Task: estimate the PET-OMAD-S (machine-learned potential) result for MgTlH3 (Pm-3m).
Answer: lowest ω_opt(Γ) (< 0 if imaginary) 87.22 1/cm

Q: What does PBE give for rhombohedral TaNbC2 (R-3m, No. 166) (at 6 GPa)?
A: The lowest ω_opt(Γ) (< 0 if imaginary) is 107.6 1/cm.